orthorhombic CsP₇ (Pbcm, no. 57)
functional: r2SCAN+rVV10
calculated band gap: 1.40 eV

rhombohedral Cr₄SnTe₈ (R-3m, no. 166)
functional: HSE06
calculated band gap: 0.00 eV

trigonal NaAgMnTe₂ (P3m1, no. 156)
functional: HSE06
calculated band gap: 1.78 eV

cubic Sr₂GdPaO₆ (Fm-3m, no. 225)
functional: HSE06
calculated band gap: 4.39 eV

rhombohedral MnIn₂SnO₆ (R-3, no. 148)
functional: r2SCAN+U
calculated band gap: 0.90 eV

orthorhombic Sc₁₂Cu₅Bi (Immm, no. 71)
functional: r²SCAN
calculated band gap: 0.00 eV

triclinic C₃₄H₂₈O₂ (P-1, no. 2)
functional: r2SCAN+rVV10
calculated band gap: 3.03 eV

monoclinic Rb₃Np₂HfS₆ (C2/m, no. 12)
functional: r2SCAN+rVV10
calculated band gap: 0.00 eV